Compound	Space group	System	Method	Remark	Result
Ag2MgSnS4	P-42m	Li replacing Mg (Li_Mg)	r2SCAN with HSE06 band edges	-	number of unpaired electrons in the 0 charge state 1; number of unpaired electrons in the -1 charge state 0.00
BeZnGe2As4	I-42m	Al replacing Zn (Al_Zn)	r2SCAN with HSE06 band edges	-	(+/0) thermodynamic transition level above the valence band edge 0.45 eV; (+/0) thermodynamic transition level below the conduction band edge 0.01 eV
C4H5EuN2O7S	P21/c	-	HSE06 hybrid DFT	-	calculated band gap energy E_g of the free-standing monolayer 3.00 eV
(100) Ta3Ge surface	I-4	Ta termination above Ta and Ge and, on the other side, Ta termination above Ta and TaGe	r2SCAN meta-GGA	-	average surface energy of the two slab faces 2.64 J m⁻²; isotropic part of the mean tensile surface stress 1.0 N/m
(110) Cu3SbSe4 surface	I-42m	a half-occupied layer of Se termination above CuSbSe2	r2SCAN meta-GGA	-	work function φ 5.23 eV
half-Heusler LiAlGe	-	missing Al atom (V_Al), in the growth that favours it most	r2SCAN with HSE06 band edges	further charges may be stable	defect formation energy E^f for a mid-gap Fermi level 2.22 eV
Mg2TiO4	P4122	(110) surface, ending in half a plane of Mg over MgTiO3, from the bulk band edges	r2SCAN meta-GGA	-	E_vac − E_CBM 2.60 eV
CaIn2F8	C2/m	interstitial H, in the growth that favours it most	r2SCAN with HSE06 band edges	-	charge-state +1 formation energy (E_F at the VB maximum) -3.91 eV; charge-state 0 formation energy (E_F at the VB maximum) 1.49 eV; charge-state -1 formation energy (E_F at the VB maximum) 7.82 eV
(103) Ruddlesden-Popper Sr3Fe2O6 surface	I4/mmm	2 O termination above Fe and Sr, from the bulk band edges	r2SCAN+U	-	E_vac − E_CBM 2.49 eV
A15 Mo3Ge	Pm-3n	isolated In solute atom	r2SCAN meta-GGA	it replaces Ge; with a chemical potential of -0.62 eV for the replaced atom	heat of solution ΔH_sol from the pure element 0.61 eV
Mg8Ga	I4/mmm	-	r2SCAN meta-GGA	-	minimum Mg–Mg interatomic distance 3.03 Å; nearest-neighbour Mg–Ga distance 3.07 Å
GaS	R-3m	As on S's site	r2SCAN+rVV10 with HSE06 band edges	-	number of unpaired electrons in the 0 charge state 1; number of unpaired electrons in the -1 charge state 0.00
orthorhombic Ca2Si	-	Na replacing Ca (Na_Ca), site 4c at 0.02 0.25 0.18	HSE06 hybrid DFT	-	(0/−) thermodynamic transition level above the valence band edge 0.01 eV; (0/−) thermodynamic transition level below the conduction band edge 0.70 eV
K2Ag4S3	C2/m	Sr on Ag's site, site 4i at 0.48 0 0.87	HSE06 hybrid DFT	-	(+/0) thermodynamic transition level above the valence band edge 0.86 eV; (+/0) thermodynamic transition level below the conduction band edge 0.02 eV
ZrRu3C	Pm-3m	neutral C vacancy, C-rich	r2SCAN meta-GGA	-	defect formation energy without geometry optimisation 0.40 eV; change in net magnetisation 0.0 Bohr magnetons
(01-12) CuNiF6 surface	R-3	a half-occupied layer of F termination above 2 F and CuNi	r2SCAN+U	-	calculated E_gap at the surface 0.52 eV